Simulation summary

Formula & System & Theory & Remark & Lattice thermal conductivity at 300 K (with only the defect's mass change) [W/(m K)] \\
\hline
4H-silicon carbide & Be incorporated on the C sublattice, 4H, C(k) site, q = -2, defect concentration 1×10²⁰ cm⁻³, free-carrier scattering neglected, directionally averaged & HSE06 (partly with r2SCAN force constants) + T-matrix and Boltzmann transport & the same calculation in r2SCAN missed its lab check on dopants that give free carriers; the change in the bonds probably reaches beyond the atoms calculated & 469 \\